{"formula": "free-standing TiO2(100) thin film (rutile, P42/mnm, 6 cation layers)", "case": "2×2 slab, coverage of 3 NH3 per 54 Å² on each face", "xc": "r²SCAN on r²SCAN+rVV10 geometries", "remark": "not checked against measurements; sensitive to the arrangement of H", "magnitude of the vacuum-level offset between the two faces [eV]": 0.01}
{"formula": "a free-standing (100) film of 6 cation layers cut from antipolar orthorhombic (Pbca) ZrO2", "case": "indexed on a 10.1 × 5.3 × 5.1 Å cell, with 2 HF taken up on each face per 27 Å² cell", "xc": "r²SCAN on r²SCAN+rVV10 geometries", "remark": "not checked against measurements; sensitive to the arrangement of H", "magnitude of the vacuum-level offset between the two faces [eV]": 0.00}
{"formula": "a free-standing (011) film of 8 cation layers cut from antipolar orthorhombic (Pbca) HfO2", "case": "indexed on a 10.0 × 5.2 × 5.0 Å cell, with 3 H2O taken up on each face per 72 Å² cell", "xc": "PBEsol on r²SCAN+rVV10 geometries", "remark": "not checked against measurements; sensitive to the arrangement of H", "magnitude of the vacuum-level offset between the two faces [eV]": 0.01}
{"formula": "a free-standing (100) film of 6 cation layers cut from θ (C2/m) Al2O3", "case": "indexed on a 11.8 × 2.9 × 5.6 Å cell, 2×1 cell, with 5 H2O taken up on each face per 33 Å² cell", "xc": "r²SCAN+rVV10", "remark": "not checked against measurements; some molecules are loosely bound and turn easily; sensitive to the arrangement of H", "magnitude of the vacuum-level offset between the two faces [eV]": 0.03, "ionisation energy change ΔIE from the bare film (bulk band-edge reference, two-face average) [eV]": -2.27}
{"formula": "free-standing Hf0.5Zr0.5O2 slab (parent phase: tetragonal P42/nmc, orientation: (101), cation layers: 3)", "case": "cations ordered in alternating Hf and Zr planes, 4 H2O added to each face of the 45 Å² surface cell, Miller indices for a 3.6 × 3.6 × 5.2 Å cell", "xc": "HSE06 on r²SCAN+rVV10 geometries", "remark": "not checked against measurements; it may have no barrier to the lower form; sensitive to the arrangement of H; only metastable", "magnitude of the vacuum-level offset between the two faces [eV]": 0.04, "ionisation energy change ΔIE from the bare film (bulk band-edge reference, two-face average) [eV]": -1.78}